[r2SCAN ΔSCF on r2SCAN+rVV10 geometries] bare NiSi(010), in the setting Pnma, whose b is the shortest axis, surface Ni atom (bonded to H and 4 Si, and to Al of the adsorbate; 0.1 Å above the adsorbate-free surface's top heavy atom) beside reacted AlH3(NMe3) (split into C3H11AlN (on Ni and Si) and H (on Si)), coverage 0.89 per nm² (remark: its lab check passed, but had no case like this; the thin slab distorts; the surface is metastable, as it has a lower form; its calibration, in a metal, may not carry over; other products may be lower): Ni 2p3/2 binding energy (referenced to the Fermi level, calibrated to one measured line) = 853.57 eV
[RPBE ΔSCF on r2SCAN+rVV10 geometries] pristine NiAl(110), surface Ni atom (bonded to 6 Al and 4 Ni, and to Cl and Ga of the adsorbate; 0.1 Å below the adsorbate-free surface's top heavy atom) beside reacted GaCl3 (split into Cl2Ga (on Al and Ni) and Cl (on Al and Ni)), adsorption density 1.08 nm⁻² (remark: its lab check passed, but had no case like this; other products may be lower): Ni 2p3/2 binding energy (referenced to the Fermi level, calibrated to one measured line) = 852.54 eV, Ni 2p3/2 CLS relative to the substrate component = -0.34 eV